Computed values

[GGA-PBEsol] sodium tin nitride (NaSnN) (P63mc, no. 186), -1% uniaxial strain along [0001]: mean transverse strain = 0.089 %
[GGA-PBEsol] InGa2AlO6 (R3), +1% uniaxial strain along [0001]: mean transverse strain = -0.212 %